DFT results

formula  case  functional  remark  standard deviation of the initial-state Ga 1s core-level shift across atoms [eV]  most negative deviation of the initial-state gallium 1s binding energy from its mean [eV]  highest initial-state Ga 1s core-level shift (CLS) with respect to the atoms' mean binding energy [eV]
amorphous In-Ga-Zn oxide (In:Ga:Zn = 3:1:2)  12 Ga atoms, defect-free, quenched sample 7  r2SCAN  not checked against measurements; a learned potential made the glass  0.13  -0.20  0.31
amorphous phase of In-Ga-Zn-O with 2:1:2 cation stoichiometry  14 Ga atoms, defect-free quenched configuration #3  r2SCAN  not checked against measurements; a learned potential made the glass  0.18  -0.33  0.34
amorphous phase of In-Ga-Zn-O with 4:2:3 cation stoichiometry  16 Ga atoms, defect-free quenched configuration #6  r2SCAN  not checked against measurements; a learned potential made the glass  0.19  -0.44  0.27
amorphous phase of In-Ga-Zn-O with 1:1:2 cation stoichiometry  18 Ga atoms, defect-free quenched configuration #5  r2SCAN  not checked against measurements; a learned potential made the glass  0.22  -0.39  0.42
amorphous phase of In-Ga-Zn-O with 2:1:1 cation stoichiometry  18 Ga atoms, defect-free quenched configuration #5  r2SCAN  not checked against measurements; a learned potential made the glass  0.22  -0.64  0.25
amorphous phase of In-Ga-Zn-O with 1:3:2 cation stoichiometry  36 Ga atoms, defect-free quenched configuration #5  r2SCAN  not checked against measurements; a learned potential made the glass  0.29  -0.78  0.58
amorphous phase of In-Ga-Zn-O with 10:1:1 cation stoichiometry  6 Ga atoms, defect-free quenched configuration #3  r2SCAN  not checked against measurements; a learned potential made the glass  0.13  -0.13  0.24
amorphous InGaZnO4 of low density (5.53 g/cm³)  24 Ga atoms, defect-free, quenched sample 5  r2SCAN  not checked against measurements; a learned potential made the glass  0.27  -0.54  0.54